First-principles data

| Crystal | System | Theory | Remark | Forward barrier from the adsorbed state [eV] | ΔE‡ relative to separated reactants [eV] | Transition-state energy relative to the adsorbed products [eV] | Overall barrier height including desorption, max(Ej − Ei) over all states i and later states j [eV] |
|---|---|---|---|---|---|---|---|
| α-cristobalite SiO2(101) at a hydroxyl coverage of 4.9 nm⁻² (one OH per silanol Si) | reaction O-SiH2(NHtBu)* + NH2 → O-SiH(NHtBu)* + NH3 (hydrogen abstraction by a radical; following O-H* + SiH2(NHtBu)2 → O-SiH2(NHtBu)* + tBuNH2; the grafted Si is bonded to one O of the surface), lateral cell size 1.63 nm² | rev-vdW-DF2//r²SCAN+rVV10 | not checked against measurements; depends by tenths of an eV on whether the radical is hydrogen-bonded; depends on whether the radical takes a hydrogen bond | 0.25 | -0.22 | 1.34 | 0.62 |